At the GGA-PBEsol level, TbTe$_{2}$ (P4/nmm) shows a lattice parameter a of 4.360 angstrom, a cell parameter along the c axis of 8.900 angstrom, a crystallographic density D$_{x}$ of 8.131 g/cm3, an average nearest-neighbor distance ⟨d$_{NN}$⟩ of 3.140 angstrom, a shortest Te nearest-neighbour distance of 3.083 angstrom and a d$_{max}$ from Te to its first coordination shell of 3.276 angstrom.
According to GGA-PBEsol, fcc palladium has a lattice parameter a of 3.879 angstrom, a crystallographic density D$_{x}$ of 12.12 g/cm3 and an average nearest-neighbor distance ⟨d$_{NN}$⟩ of 2.743 angstrom. When it is measured, a = 3.881 Å and the density is 12 g/cm³ (at STP).
At the GGA-PBEsol level, Lu$_{4}$Ag$_{2}$LiCuS$_{8}$ (Cm) shows a lattice parameter a of 12.64 angstrom, a lattice constant b of 7.711 angstrom, a cell parameter along the c axis of 9.205 angstrom, a crystallographic density D$_{x}$ of 6.319 g/cm3, an average nearest-neighbor distance ⟨d$_{NN}$⟩ of 2.424 angstrom and an angle β between the conventional lattice vectors a and c of 133.3 °.
According to r2SCAN meta-GGA, HfWO$_{5}$ (C2) (+2.4% biaxial strain in the (100) plane) has a lattice parameter a of 12.74 angstrom, a lattice constant b of 5.001 angstrom, a cell parameter along the c axis of 5.707 angstrom, a crystallographic density D$_{x}$ of 8.299 g/cm3, an average nearest-neighbor distance ⟨d$_{NN}$⟩ of 1.901 angstrom and a shortest W nearest-neighbour distance of 1.776 angstrom.
At the GGA-PBE level, LuPrSn$_{6}$ (P4/mmm) shows a lattice parameter a of 4.743 angstrom, a cell parameter along the c axis of 9.359 angstrom, a crystallographic density D$_{x}$ of 8.110 g/cm3, an average nearest-neighbor distance ⟨d$_{NN}$⟩ of 3.309 angstrom, a shortest Sn nearest-neighbour distance of 3.294 angstrom and a d$_{max}$ from Sn to its first coordination shell of 3.370 angstrom.
According to GGA-PBE, wurtzite InAs (P63mc) has a lattice parameter a of 4.369 angstrom, a cell parameter along the c axis of 7.175 angstrom, a crystallographic density D$_{x}$ of 5.313 g/cm3, an average nearest-neighbor distance ⟨d$_{NN}$⟩ of 2.678 angstrom, a shortest In nearest-neighbour distance of 2.678 angstrom and a d$_{max}$ from In to its first coordination shell of 2.687 angstrom. As measured, it has a = 4.274 Å (wurtzite). As measured, InAs (cubic, F-43m) has a density of 5.667 g/cm³ (300 K).
At the GGA-PBEsol level, TiNbO$_{4}$ (Cmmm) (-3% biaxial strain in the (100) plane) shows a lattice parameter a of 6.697 angstrom, a lattice constant b of 6.557 angstrom, a cell parameter along the c axis of 2.865 angstrom, a crystallographic density D$_{x}$ of 5.405 g/cm3, an average nearest-neighbor distance ⟨d$_{NN}$⟩ of 1.935 angstrom and a shortest Ti nearest-neighbour distance of 1.900 angstrom.
At the GGA-PBEsol level, Na$_{3}$LiS$_{4}$ (P$\bar{6}$m2) (-3% uniaxial strain along [0001]) shows a lattice parameter a of 4.337 angstrom, a cell parameter along the c axis of 9.864 angstrom, a crystallographic density D$_{x}$ of 2.110 g/cm3, an average nearest-neighbor distance ⟨d$_{NN}$⟩ of 2.468 angstrom, a shortest Li nearest-neighbour distance of 2.721 angstrom and a d$_{max}$ from Li to its first coordination shell of 2.721 angstrom.
At the PBE+D3(BJ) level, In$_{2}$GaSeS$_{3}$ (P3m1) shows a lattice parameter a of 3.951 angstrom, a cell parameter along the c axis of 12.76 angstrom, a crystallographic density D$_{x}$ of 4.566 g/cm3, an average nearest-neighbor distance ⟨d$_{NN}$⟩ of 2.484 angstrom, a shortest In nearest-neighbour distance of 2.526 angstrom and a d$_{max}$ from In to its first coordination shell of 2.791 angstrom.
According to PBE+U, Gd4PtPb (F-43m) has a lattice parameter a of 14.06 angstrom.
At the GGA-PBE level, Si$_{2}$CGe (Cm) shows a lattice parameter a of 10.95 angstrom, a lattice constant b of 3.110 angstrom, a cell parameter along the c axis of 11.27 angstrom, a crystallographic density D$_{x}$ of 3.930 g/cm3, an average nearest-neighbor distance ⟨d$_{NN}$⟩ of 2.074 angstrom and an angle β between the conventional lattice vectors a and c of 111.5 °.
At the r2SCAN+rVV10 level, NbWSe$_{4}$ (P$\bar{6}$m2) (-3% uniaxial strain along [1-100]) shows a lattice parameter a of 3.313 angstrom, a cell parameter along the c axis of 13.05 angstrom, a crystallographic density D$_{x}$ of 7.782 g/cm3, an average nearest-neighbor distance ⟨d$_{NN}$⟩ of 2.541 angstrom, a shortest Se nearest-neighbour distance of 2.521 angstrom and a d$_{max}$ from Se to its first coordination shell of 2.583 angstrom.
According to GGA-PBE, Li$_{2}$PbSn (P4/mmm) (+1.5% uniaxial strain along [110]) has a lattice parameter a of 4.995 angstrom, a cell parameter along the c axis of 3.489 angstrom, a crystallographic density D$_{x}$ of 6.484 g/cm3, an average nearest-neighbor distance ⟨d$_{NN}$⟩ of 3.046 angstrom, a shortest Pb nearest-neighbour distance of 3.046 angstrom and a d$_{max}$ from Pb to its first coordination shell of 3.046 angstrom.
According to GGA-PBE, MgCd$_{3}$Te$_{4}$ (P3m1) has a lattice parameter a of 4.661 angstrom, a cell parameter along the c axis of 15.24 angstrom, a crystallographic density D$_{x}$ of 5.051 g/cm3 and an average nearest-neighbor distance ⟨d$_{NN}$⟩ of 2.849 angstrom.
According to GGA-PBEsol, Co$_{3}$Ni$_{2}$Si$_{10}$ (Immm) (-3% biaxial strain in the (001) plane) has a lattice parameter a of 3.651 angstrom, a lattice constant b of 5.173 angstrom, a cell parameter along the c axis of 19.27 angstrom, a crystallographic density D$_{x}$ of 5.246 g/cm3, an average nearest-neighbor distance ⟨d$_{NN}$⟩ of 2.256 angstrom and a shortest Co nearest-neighbour distance of 2.246 angstrom.
At the GGA-PBE level, Li$_{2}$TaNbO$_{6}$ (R3) (-2.4% biaxial strain in the (0001) plane) shows a lattice parameter a of 5.062 angstrom, a cell parameter along the c axis of 14.15 angstrom, a crystallographic density D$_{x}$ of 6.089 g/cm3, an average nearest-neighbor distance ⟨d$_{NN}$⟩ of 1.918 angstrom, a shortest O nearest-neighbour distance of 1.893 angstrom and a d$_{max}$ from O to its first coordination shell of 2.268 angstrom.
According to r2SCAN+D3(BJ), stannic sulfide (Fd$\bar{3}$m) has a lattice parameter a of 10.35 angstrom, a crystallographic density D$_{x}$ of 4.380 g/cm3, an average nearest-neighbor distance ⟨d$_{NN}$⟩ of 2.568 angstrom and a smallest separation between any tin atom and another atom of 2.568 angstrom. When SnS2 (P-3m1) is measured, the density is 4.49 g/cm³.
According to GGA-PBE, GeSi$_{5}$N$_{8}$ (I$\bar{4}$) has a lattice parameter a of 6.539 angstrom, a cell parameter along the c axis of 6.588 angstrom, a crystallographic density D$_{x}$ of 3.832 g/cm3 and an average nearest-neighbor distance ⟨d$_{NN}$⟩ of 1.759 angstrom.
At the GGA-PBEsol level, Hg$_{3}$ZnSe$_{2}$TeS (Pm) shows a lattice parameter a of 7.400 angstrom, a lattice constant b of 4.275 angstrom, a cell parameter along the c axis of 7.444 angstrom, a crystallographic density D$_{x}$ of 7.374 g/cm3, an average nearest-neighbor distance ⟨d$_{NN}$⟩ of 2.548 angstrom and an angle β between the conventional lattice vectors a and c of 109.7 °.
According to r2SCAN meta-GGA, cubic SrSnO3 (Pm-3m) (at 16 GPa) has a lattice parameter a of 3.960 angstrom, a crystallographic density D$_{x}$ of 6.799 g/cm3, an average nearest-neighbor distance ⟨d$_{NN}$⟩ of 2.144 angstrom, a shortest Sn nearest-neighbour distance of 1.980 angstrom, a d$_{max}$ from Sn to its first coordination shell of 1.980 angstrom and a ΔV/V$_{0}$ of -7.658 %. As measured, SrSnO3 (orthorhombic, Pnma) at ambient pressure has a density of 6.56 g/cm³ (powder, X-ray density).
According to PBE+D3(BJ), MoWS4 (P-6m2) (-1% biaxial strain in the (0001) plane) has a lattice parameter a of 3.120 angstrom, a cell parameter along the c axis of 12.16 angstrom, a crystallographic density D$_{x}$ of 6.610 g/cm3, an average nearest-neighbor distance ⟨d$_{NN}$⟩ of 2.397 angstrom, a shortest W nearest-neighbour distance of 2.401 angstrom and a d$_{max}$ from W to its first coordination shell of 2.401 angstrom.
At the GGA-PBE level, BaPbO$_{2}$S (P4/mmm) (at 1.5 GPa) shows a lattice parameter a of 4.403 angstrom, a cell parameter along the c axis of 5.183 angstrom, a crystallographic density D$_{x}$ of 6.752 g/cm3, an average nearest-neighbor distance ⟨d$_{NN}$⟩ of 2.462 angstrom, a shortest Pb nearest-neighbour distance of 2.202 angstrom and a d$_{max}$ from Pb to its first coordination shell of 2.202 angstrom.
At the PBE+D3(BJ) level, In$_{3}$GaSe$_{4}$ (P3m1) (-1% uniaxial strain along [11-20]) shows a lattice parameter a of 3.961 angstrom, a cell parameter along the c axis of 16.63 angstrom, a crystallographic density D$_{x}$ of 5.400 g/cm3, an average nearest-neighbor distance ⟨d$_{NN}$⟩ of 2.611 angstrom, a shortest In nearest-neighbour distance of 2.626 angstrom and a d$_{max}$ from In to its first coordination shell of 2.788 angstrom.
According to GGA-PBEsol, Cd$_{2}$STe (R3m) (+3% uniaxial strain along [1-100]) has a lattice parameter a of 4.438 angstrom, a cell parameter along the c axis of 42.49 angstrom, a crystallographic density D$_{x}$ of 5.405 g/cm3, an average nearest-neighbor distance ⟨d$_{NN}$⟩ of 2.626 angstrom, a shortest Cd nearest-neighbour distance of 2.519 angstrom and a d$_{max}$ from Cd to its first coordination shell of 2.812 angstrom.